Simulation summary

AgAuCr2Pd4 (I4/mmm) | DFT-PBEsol | near-Fermi-level density of states (DOS, window half-width ≈ 0.4 eV): 0.875 states/eV per atom | spin polarization around the Fermi energy: 74.16 % | Hill shear modulus: 74.94 GPa | Young's modulus (Voigt–Reuss–Hill average): 196.4 GPa | max. Γ phonon freq. (computed cell): 241.3 cm^-1 | largest single-site spin moment (m_max): 3.209 μB
NbIr (P4/mmm), W substituting for Nb, 12.5% W | LAK | near-Fermi-level density of states (DOS, window half-width ≈ 0.4 eV): 0.627 states/eV per atom
CaAg6Al6 (C2/m), Cd substituting for Ag (site 3 of 3), 1 in 12 | r2SCAN+D3(BJ)-ATM | near-Fermi-level density of states (DOS, window half-width ≈ 0.4 eV): 0.270 states/eV per atom
Ga3AlN3As (Pm), neutral As interstitial, 32-atom cell | DFT (r2SCAN) | near-Fermi-level density of states (DOS, window half-width ≈ 0.4 eV): 0.104 states/eV per atom